Simulation summary

| Formula | Symmetry | System | Theory | Result |
|---|---|---|---|---|
| GaNaTe2 | I-42d | - | DFT (r2SCAN) | Hill shear modulus 7.17 GPa; Young's modulus (Voigt–Reuss–Hill average) 19.56 GPa; elastic modulus C11 48.35 GPa; elastic modulus C12 20.08 GPa; elastic modulus C13 21.29 GPa; elastic modulus C33 21.07 GPa |
| Ga3Ag3Mg | R-3 | - | DFT (LDA) | D(E) averaged from about 0.4 eV below to about 0.4 eV above EF 0.238 states/eV per atom |
| Mg2Ga2Al3 | C2/m | In substituting for Ga, 1 in 8 | DFT (r2SCAN) | D(E) averaged from about 0.4 eV below to about 0.4 eV above EF 0.284 states/eV per atom |
| K3H2Cl | P-3m1 | - | DFT (r2SCAN) | Hill shear modulus 10.08 GPa; Young's modulus (Voigt–Reuss–Hill average) 24.71 GPa; elastic modulus C11 27.10 GPa; elastic modulus C12 8.60 GPa; elastic modulus C13 9.35 GPa; elastic modulus C33 26.29 GPa |